First-principles data

[PBEsol] TiO2/SnO2 superlattice (rutile phase, (100) stacking), alternating layers 2 and 2 cation planes thick, mechanically free (remark: not checked against measurements): ΔE relative to 0.5 TiO2 (rutile) + 0.5 SnO2 (rutile) = 65.8 meV per formula unit